Q: What does PBEsol give for the neutral v_Na defect (site 2 of 4) in sodium orthotitanate (Na₄TiO₄) (space group P-1, No. 2) (36-atom cell, chemical potentials of the pure elements)?
A: The formation energy is 3.88 eV.

Task: estimate the optB88-vdW result for the neutral Ge_Sn defect (site 2 of 2) in Sn₃Ge₂Se₁₀ (space group P-1, No. 2) (30-atom cell, chemical potentials of the pure elements) (remark: doubtful: it includes the strain energy of another functional's geometry).
Answer: formation energy 0.44 eV

Task: estimate the LDA result for a neutral Sb-on-Ir antisite in LaIrSbO (space group P4/nmm) (32-atom cell, from the pure elements) (remark: doubtful: it includes the strain energy of another functional's geometry).
Answer: formation energy 1.53 eV

Task: estimate the HSE06 result for the neutral Nᵢ defect in Sn₃MgCa₄ (space group C2/c, No. 15) (32-atom cell, chemical potentials of the pure elements) (remark: doubtful: it includes the strain energy of another functional's geometry).
Answer: formation energy 0.30 eV

Task: estimate the PET-OMAD-S (machine-learned potential) result for the neutral v_Sn defect in SnZnTi₆ (space group Pm-3, No. 200) (32-atom cell, chemical potentials of the pure elements).
Answer: formation energy 3.62 eV

Q: What does MACE-MPA-0 (machine-learned potential) give for a neutral Co vacancy in CoGa4Al (space group I4/mcm) (24-atom cell, from the pure elements)?
A: The formation energy is 1.70 eV.

Task: estimate the PBEsol result for the neutral Hf_Al defect in Al₃AuNiPdHf₃ (space group P3, No. 143) (27-atom cell, chemical potentials of the pure elements).
Answer: formation energy 1.50 eV

Task: estimate the LDA result for the neutral Niᵢ defect in Al₉Cu₄Ni₂ (space group P-3m1, No. 164) (45-atom cell, chemical potentials of the pure elements) (remark: doubtful: it includes the strain energy of another functional's geometry).
Answer: formation energy -1.09 eV

Q: What does r2SCAN give for a neutral Ba vacancy (12-fold site) in Ba2SrMg (space group P4mm) (32-atom cell, from the pure elements)?
A: The formation energy is 0.83 eV.

Q: What does rSCAN give for the neutral S_W defect in a sheet of MoWS₄ (24-atom cell, chemical potentials of the pure elements) (remark: doubtful: it includes the strain energy of another functional's geometry)?
A: The formation energy is 6.58 eV.

Task: estimate the HSE06 result for a neutral Ga vacancy (site 7 of 7) in Ga7P3AsSb3 (space group Cm) (42-atom cell, from the pure elements) (remark: doubtful: it includes the strain energy of another functional's geometry).
Answer: formation energy 2.83 eV

Task: estimate the r2SCAN result for the neutral v_O defect (next to 1 Te) in NiLa₂Ba₂Te₂O₁₂ (space group R-3, No. 148) (38-atom cell, chemical potentials of the pure elements).
Answer: formation energy 2.68 eV